compound  space group  system  experiment  theory  remark  work function [eV]
(100) Au2Al surface  No. 62  d_slab = 13.6 Å  -  HSE06 hybrid DFT  -  4.60
Ti3InS6  R-3  (11-20) surface, 11.6 Å film  -  DFT (PBEsol)  -  5.29
SrLaZn2Si2  P-3m1  (11-20) surface, 8.4 Å film  -  WC  -  2.97
(10-10) ZrAuIn surface  No. 189  d_slab = 18.7 Å  -  DFT (PBEsol)  -  4.06
(110) Ge2C surface  No. 141  d_slab = 14.7 Å  -  DFT (PBEsol)  -  5.04
Hf2Ru6C  Fm-3m  (111) surface, 9.1 Å film  -  DFT (PBEsol)  -  4.88
(001) WNiSi surface  No. 62  d_slab = 13.9 Å  -  HISS  -  4.55
YAsTe  Pnma  (001) surface, 6.0 Å film  -  HSE06 hybrid DFT  -  4.52
W2SeTe3  No. 6  2D sheet, 2 ML  -  DFT-LDA  doubtful  4.59
(100) PdIn2 surface  No. 140  d_slab = 6.5 Å  -  v2-sregTM  -  4.11
(11-20) scandium monoxide surface  No. 166  d_slab = 9.8 Å  -  DFT-LDA  -  2.95
(11-20) Mn2Fe2Co surface  No. 160  d_slab = 6.1 Å  -  DFT (PBEsol)  doubtful  4.30
(110) L21 TiFe2Ga surface  -  d_slab = 8.1 Å  -  r2SCAN meta-GGA  -  4.45
BaAg2Al  P63/mmc  (10-10) surface, 11.9 Å film  -  v2-sregTM  -  2.94
(110) AgInSn surface  No. 216  d_slab = 9.3 Å  -  GAM  doubtful  4.02
(010) FePdSb4 surface  No. 14  d_slab = 12.7 Å  -  TASK  -  4.08
Ta4Rh  I4/m  (110) surface, 15.1 Å film  -  r2SCAN meta-GGA  -  4.05
(10-10) Mg3La3AuIn2 surface  No. 189  d_slab = 6.6 Å  -  r2SCAN meta-GGA  -  2.73
Ti2AlC  R3m  (11-20) surface, 6.1 Å film  -  DFT (PBEsol)  -  3.23
Pt3B2  R-3c  (10-10) surface, 6.8 Å film  -  DFT (PBEsol)  -  5.38
La5Se4S  I4/mmm  (110) surface, 12.0 Å film  -  mBEEF  -  2.39
(110) ZrNb2Mo surface  No. 123  d_slab = 4.6 Å  -  r2SCAN+SOC  -  4.27
TiTaSn  -  thin (001)-oriented layer, ~7 Å thick  -  vdW-DF2  -  4.27
CaY3  -  thin (0001)-oriented layer, ~11 Å thick ({0001} of the parent hexagonal lattice)  -  LDA+SOC  -  3.30
(001) B20 nickel monosilicide surface  -  d_slab = 11.2 Å  NiSi (Pnma): work function = 4.82 eV  DFT (PBEsol)  -  4.77
(001) dihafnium nitride surface  No. 58  d_slab = 4.8 Å  -  HISS+SOC  -  3.49
(110) Pd3CuIn2 surface  No. 123  d_slab = 6.9 Å  -  r2SCAN meta-GGA  -  4.64
Cr3CoTe8  C2/m  sheet, 1 layer  -  HSE06 hybrid DFT  -  5.71
(110) Pd4Cu surface  No. 139  d_slab = 5.8 Å  -  r2SCAN meta-GGA  -  5.03
(100) SrRhNiSb2 surface  No. 129  d_slab = 8.9 Å  -  HLE17  -  4.43
(11-20) HfIrGe surface  No. 186  d_slab = 10.6 Å  -  r2SCAN meta-GGA  doubtful: the cells may differ in a second way, such as a distortion that only some of them made, so their differences needn't come from the stated change  4.40
Sc3Ru2Co  -  thin (110)-oriented layer, slab thickness ca. 9 Å, Miller indices {110} referred to the underlying cubic lattice  -  DFT (PBEsol)  -  4.07